compound; symmetry; case; functional; remark; isotropic HFCC for lanthanum-139 [MHz]; axial component T of the ¹³⁹La A-tensor (A∥ = a_iso + 2T) [MHz]
hexagonal La2O3; -; O monovacancy (VO), charge -2, spin 1, on the O site with 4 La at a mean 2.39 Å, about C3v symmetry, nucleus: La with 6 O at 2.37 to 2.85 Å, 3.75 Å from the atom with the most spin, mean of 3 alike; r²SCAN on HSE06 geometries; "hardly checked against measurements for such a metal; the orbital term is left out, and may be large; the isotropic part lacks core polarization"; 54.9; -6.21
ordered Hf0.5Zr0.5O2; Pc, No. 7; La-for-Zr substitution (LaZr), polar orthorhombic phase, Hf and Zr in alternate (001) planes, charge +1, spin 1, about C1 symmetry, nucleus: La with 8 O at 2.29 to 3.00 Å, part of the defect, 4.72 Å from the atom with the most spin; r²SCAN on HSE06 geometries; "a lower, rearranged state exists; the defect's images may have set the spin's place; the isotropic part lacks core polarization"; 76.3; 22.7
α-Al2O3; R-3c; La on Al's site, charge +2, spin 1, about C1 symmetry, nucleus: La with 10 O at 2.13 to 3.02 Å, part of the defect, 4.14 Å from the atom with the most spin; DD-PBE0 on HSE06 geometries; the isotropic part lacks core polarization; 77.3; 20.3
baddeleyite (ZrO2); -; La-for-Zr substitution (LaZr), charge +1, spin 1, about C1 symmetry, nucleus: La with 7 O at 2.32 to 2.42 Å, part of the defect, 2.35 Å from the atom with the most spin; PBEsol on HSE06 geometries; "a lower, rearranged state exists; the isotropic part lacks core polarization"; 65.6; -19.1
monoclinic HfO2; P21/c; La on Hf's site next to a vacancy of O, charge 0, spin 1/2, on the O site with 3 Hf at a mean 2.08 Å, about C1 symmetry, nucleus: La with 7 O at 2.23 to 3.13 Å, part of the defect, 3.74 Å from the atom with the most spin; PBEsol on HSE06 geometries; "hardly checked against measurements for such a metal; the isotropic part lacks core polarization"; 379; 42.9